Calculated properties

Y8CAs3S3 (R-3m); r2SCAN; absorptive part ε2 of the interband dielectric function averaged from 800 to 2500 nm: 9.7
In2PtBaGe (I4mm); r2SCAN; reflectance (λ = 450 nm): 54 %; reflectance (λ = 550 nm): 58 %; reflectance (λ = 633 nm): 54 %; reflectance (λ = 650 nm): 54 %
PtNiCrV (Pmmm); r2SCAN; reflectance (λ = 450 nm): 63 %; reflectance (λ = 550 nm): 62 %; reflectance (λ = 633 nm): 60 %; reflectance (λ = 650 nm): 59 %
Ti4GeSi (P4/mcc); r2SCAN; second-order elastic constant C11: 252 GPa; second-order elastic constant C12: 97.3 GPa; second-order elastic constant C13: 74.2 GPa; second-order elastic constant C33: 300 GPa; second-order elastic constant C44: 127 GPa; second-order elastic constant C66: 94.4 GPa
MoRaF5 (P2_12_12_1); r²SCAN+U; formation energy from the elements: -3.4 eV/atom
SnRh3Mn2 (Cmmm); r2SCAN; N(EF) with SOC: 0.20 per eV per atom
Ga3Au4CuSr2 (P-4m2); r2SCAN; worst-axis resistivity scaling figure of merit ρ0 × λ: 21.5 ×10⁻¹⁶ Ω m²
Rh3CeB2 (P6/mmm); r2SCAN; modulus of rigidity (G): 106 GPa; tensile modulus: 274 GPa; transverse contraction ratio: 0.29; density: 9.78 g/cc; bulk modulus −V(∂P/∂V): 220 GPa; universal anisotropy factor AU: 0.52